crystal; case; functional; remark; result
amorphous In-Ga-Zn oxide (In:Ga:Zn = 4:2:3); "O atom (bonded to 4 In; 3.71 Å from the defect) at an O vacancy holding one H (charge +1; as H on metal; the missing O was bonded to 2 In and 2 Zn; nearest metals Zn at 1.8 Å, Zn at 1.9 Å, In at 2.0 Å, In at 2.6 Å and In at 3.7 Å)"; HSE06 on r2SCAN geometries; "such values missed their lab check; a learned potential made the glass"; nuclear quadrupole coupling constant C_Q of ¹⁷O 3.29 MHz
β-Si3N4(0001) with 6.0 NH2 and 6.0 NH per nm²; "Cl atom (in AlCl2H5HfN3; bonded to Al) of the adsorbed product of the step Hf-N-H* + AlCl3 → Hf-N-AlCl2* + HCl (earlier: HfCl4 binds at N-H and loses Cl as HCl, then NH3 replaces the grafted group's Cl with NH2, releasing HCl (three times)), coverage 0.67 per nm²"; r2SCAN on r2SCAN+rVV10 geometries; the product may have lower forms; "net Bader charge of the chlorine atom in the ground state -0.84 e; Bader charge of Cl with the core hole (hole charge included) 0.01 e; number of electrons gained by the adsorbate on core-hole formation from Bader analysis, which overestimates the charge transfer 0.13"
amorphous HfO2 with 6.7 OH per 100 Å² of surface; "reaction C4H10O3P* + H2O → BuPO3H2 + OH* at a full inhibitor layer of butylphosphonic acid (bound by BuPO3H2 + OH* → PC4H10O3* + H2O; 3.3 per nm²), 1.19 nm² periodic slab model"; HSE06-D3(BJ)//r2SCAN+rVV10; "r2SCAN+rVV10 missed its lab check on layers' densities and losses; includes a rearrangement of the surface; one patch of a glass that a learned potential made; the saddle may be that of another motion"; barrier height measured from the adsorbed state 0.97 eV
a-InZnO (In:Zn = 2:1); "In atom (bonded to 6 O; 4.00 Å from the defect) at an O vacancy holding one H (charge -1; as H on metal; the missing O was bonded to 3 In and 1 Zn; nearest metals In at 1.8 Å, In at 2.0 Å, Zn at 2.1 Å, In at 3.2 Å and In at 3.4 Å)"; r²SCAN; "such values missed their lab check, which had only other elements; a learned potential made the glass; it may ionize in a larger cell; metals trap two of the electrons, and in HSE06 such forms are almost never as stable as charge +1; includes a lasting rearrangement of the glass"; "¹¹⁵In C_Q -151 MHz; quadrupole asymmetry parameter η 0.59"